Crystal & Symmetry & Method & Remark & Result \\
\hline
orthorhombic Pb$_2$CuP$_3$ & Imm2, No. 44 & PET-OMAD-S (machine-learned potential) & without LO-TO splitting & top zone-centre optical mode 330 cm^-1 \\
tetragonal In$_2$Pd$_3$ & I4/mmm, No. 139 & PBEsol & - & C33 204.9 GPa; C44 60.47 GPa; Hill-averaged Poisson ratio 0.421 \\